DFT results

Crystal	Symmetry	System	Functional	Remark	Result
CoRu	Pmma	(100) surface	r2SCAN meta-GGA	-	r²SCAN adsorption energy of H -0.62 eV; r²SCAN adsorption energy of S -2.41 eV; r2SCAN adsorption energy of H relative to that of S 1.80 eV
EuInY(11-23) slab	#194	-	r2SCAN meta-GGA	-	surface energy per unit area 0.91 J/m^2
BaNaNdO6W(100) slab	#216	-	r2SCAN meta-GGA	4f levels left out	valence band maximum below the vacuum level 4.60 eV
Cd2SeTe(112) slab	#115	-	HSE06, as a correction to r²SCAN+rVV10	-	IP (HSE06, most stable facet) 5.88 eV; HSE06 electron affinity 4.45 eV
zinc pyrovanadate	#2	-	a fit to the RPA's screening (on r²SCAN's bands)	-	screening parameter 1.35 Å⁻¹
CuRbSe4	#19	neutral Cu vacancy defect (VCu)	r2SCAN meta-GGA	-	change in total cell magnetization due to one vacancy 0.95 μB
Hg3STe2	#44	-	r²SCAN+rVV10	-	elongation of the crystal's equilibrium form 1.04; flatness of the equilibrium crystal habit 1.09; Wulff-shape surface energy Σγ_hkl A_hkl/ΣA_hkl 0.268 J/m^2; formation energy E_f of 5 nm NPs -0.090 eV atom⁻¹; sphericity of the equilibrium crystal shape 0.91
thallium chromate	#62	-	HSE06 hybrid DFT	-	calculated Eg 3.11 eV
Br4ClK5	#87	-	r²SCAN+rVV10	-	bulk modulus B0 18 GPa
CNSc4	#10	-	r2SCAN meta-GGA	-	modulus of elasticity in shear 46 GPa; elastic modulus 118 GPa
MgO3V	#63	-	r2SCAN meta-GGA	-	volumetric mass density 2.95 g/cm3; energy above the convex hull of competing phases -1 meV/atom; cohesive energy 5.80 eV atom⁻¹
YFe5B2	Immm	-	r2SCAN meta-GGA	-	calculated Eg 0.00 eV